Calculations on the reaction Rh(EtCp)(chd)* → Rh(EtCp)* + chd* on Rh(211) precovered with 7.9 NH per nm² (1.78 nm² cell, chd: 1,3-cyclohexadiene) with RPBE//rev-vdW-DF2 (remark: it binds differently on the clean surface) yield a transition-state energy relative to that on the clean surface, both referenced to the gas phase of 3.99 eV.

With RPBE//rev-vdW-DF2, we obtain for HI* dissociation into H* and I* on CH2CHCHCH2-covered Mo(110) (CH2CHCHCH2 coverage 1.8 nm⁻²) (lateral cell area: 1.12 nm²) (remark: the layer has a lower arrangement that the search missed; the clean surface was searched harder than the layer; the saddle is mainly another motion than the bond's breaking; the clean surface's value is doubtful) a transition-state energy relative to that on the clean surface, both referenced to the gas phase of 0.19 eV.

With rev-vdW-DF2, we obtain for the reaction CH3OH* + F* → CH3O* + HF* on Ru(0001) precovered with 11.8 F per nm² (1.02 nm² cell) (remark: this method missed its lab check on clean surfaces' barriers; only an estimate, as no saddle converged; it binds differently on the clean surface) a transition-state energy relative to that on the clean surface, both referenced to the gas phase of 1.04 eV.

Calculations on the reaction Ir(cod)(Cp)* + O* → Ir(cyclo[CCHCHCHCH])(cod)* + OH* on Ir(211) precovered with 7.7 O per nm² (1.82 nm² cell, cod: 1,5-cyclooctadiene) with RPBE//rev-vdW-DF2 (remark: the barrier may be too low, as DFT didn't follow the whole path; the clean surface was searched harder than the layer; it binds differently on the clean surface; the clean surface's cell may differ in width) yield a transition-state energy relative to that on the clean surface, both referenced to the gas phase of 1.65 eV.

Calculations on the surface reaction SiH2I2(ads) → SiHI2(ads) + H(ads) on Co/Si-terminated CoSi(100) initially covered with 8.5 Cl adatoms per nm² (lateral cell area: 1.17 nm²) with r²SCAN+rVV10//rev-vdW-DF2 (remark: the same calculation in rev-vdW-DF2 missed its lab check on clean surfaces' barriers; the layer rearranges into a higher form than its reference, and a lower one may exist; the slab's lower magnetic state isn't used; it binds differently on the clean surface; the clean surface's value is doubtful) yield a transition-state energy relative to that on the clean surface, both referenced to the gas phase of 3.18 eV.